First-principles data

[ωB97M-V//ωB97X-D3(BJ)] the gas-phase dissociative electron attachment e⁻ + AlFBr2 → AlFBr⁻ + Br (remark: not checked against measurements): thermodynamic threshold energy at 0 K = 1.83 eV